Computed values

Compound	Symmetry	Case	Functional	Remark	Result
InGaZnO4	P2/m	interstitial N, Ga and Zn ordered in rows, charge +2, C1 symmetry, local vibrational mode: the highest of 3 found about its light atoms	r²SCAN	further local modes may be missing	proportion of the vibrational mode's kinetic energy localised on the nitrogen of the defect 0.66; fraction of the mode's kinetic energy on one O atom 1.34 Å from the defect N atom 0.25; fraction of the mode's kinetic energy on one O atom 1.37 Å from the defect N atom 0.08
bare Cu(110)	-	reaction BuSH → SH* + C4H9* (BuSH = butanethiol), 1.08 nm² cell	r2SCAN+rVV10	-	d_TS(C–S) of the bond cleaved in the reaction 2.39 Å; lower bound on the imaginary frequency along the reaction coordinate at the transition state 387 cm^-1